TaN (Pm-3m) was studied in GGA-PBEsol, where its density of states within about 0.4 eV of the Fermi level equals 0.656 states/eV per atom and its highest zone-centre vibration of the computed cell equals 664.4 cm⁻¹.

Within HSE, CrAl₄ (Im3̄m) is found to have a computed band gap of 0.26 eV.

Tl₂H₂I₃Br (Fmm2) (+0.5% (001) biaxial strain) was studied in GGA-PBEsol (remark: without LO-TO splitting), where its top optical phonon equals 1132 cm-1.

TaNbAsP₃ (P1) was studied in HSE, where its energy of mixing from TaNbAs4 and TaNbP4 in the Cm structure equals 7.676 meV/atom.

Hf₂ZrTi₃N₆ (C2/m) (+0.8% axial strain in the [100] direction) was studied in r²SCAN, where its longest distance from Hf to its first shell of neighbours equals 2.227 Å and its mean transverse strain equals -0.198 %.

In₂Al₂P₃As (R3m) ((0001) biaxial strain, ε_∥ = +3%, ε_⊥ = 0) was studied in optB86b-vdW, where its energy relative to the unstrained cell equals 20.74 meV/atom and its mean in-plane stress, positive in tension equals 4.364 GPa.

Within AM05, TiNb₂Mn₃ (P4/mmm) is found to have a net moment of 0.07 μB/atom.

HfTaAg (P4/nmm) was studied in HSE03, where its volume equals 19.1 Å³/atom.

Mg₄Te₃S (Cm) was studied in GGA-PBEsol (remark: without LO-TO splitting), where its top optical phonon equals 308 cm-1.

Ga2B2N3As (Cm) was studied in TPSS (remark: doubtful: it includes the strain energy of another functional's geometry), where its energy of formation equals -0.20 eV/atom.

RbNa₂SbO₄ (I4̄2m) (+2% (001) biaxial strain) was studied in GGA-PBEsol, where its energy relative to the unstrained cell equals 3.224 meV/atom and its mean in-plane stress, positive in tension equals 1.604 GPa.

Within GGA-PBEsol, Sr₂GaSbO₆ (I4/m) is found to have a volume of 12.2 Å³/atom.